Computed values

harmonic transition-state theory on r2SCAN+rVV10//rev-vdW-DF2 gives the reaction Rh(cod)* + O* → Rh(cyclo[CCH2CH2CHCHCH2CH2CH])* + OH* on Rh(100) (cod: 1,5-cyclooctadiene) (remark: the same calculation in rev-vdW-DF2 missed its lab check on barriers) a log₁₀(k_1/s⁻¹), forward step, per site with θ = 1 for each adsorbed reactant, T = 200 °C of 5.6, a log₁₀(k_1/s⁻¹), forward step, per site with θ = 1 for each adsorbed reactant, T = 300 °C of 6.7, a log₁₀(k_1/s⁻¹), forward step, per site with θ = 1 for each adsorbed reactant, T = 400 °C of 7.5 and a log10 of the reverse rate coefficient in s⁻¹ per surface site at 300 °C, for unit coverages of the reacting species of 4.0.
ωB97X-D3(BJ) gives gaseous Zr(OMe)4(SMe2)⁻ (doublet, anion of: (dimethyl sulfide)tetramethoxozirconium) (remark: more diffuse functions might bind the anion more; the ion is at best metastable) a zero-point vibrational energy of 6.563 eV.